DFT results

Within r2SCAN+U, Rb<sub>2</sub>InNp<sub>3</sub>O<sub>12</sub> (C2/m) is found to have a V<sub>zz</sub>(Rb) of 0.64 ×10²¹ V/m², a (V<sub>xx</sub> − V<sub>yy</sub>)/V<sub>zz</sub> at the Rb site of 0.12, a magnitude of the Rb quadrupole coupling constant of 2.08 MHz, a highest pure quadrupole resonance frequency of rubidium of 1.04 MHz, a V<sub>zz</sub>(In) of 2.99 ×10²¹ V/m² and a (V<sub>xx</sub> − V<sub>yy</sub>)/V<sub>zz</sub> at the In site of 0.61.
Within r²SCAN, Ta<sub>4</sub>FeZn (P4/mcc) is found to have a V<sub>zz</sub>(Zn) of 2.29 ×10²¹ V/m², a (V<sub>xx</sub> − V<sub>yy</sub>)/V<sub>zz</sub> at the Zn site of 0.00, a magnitude of the Zn quadrupole coupling constant of 6.76 MHz and a highest pure quadrupole resonance frequency of zinc of 2.03 MHz.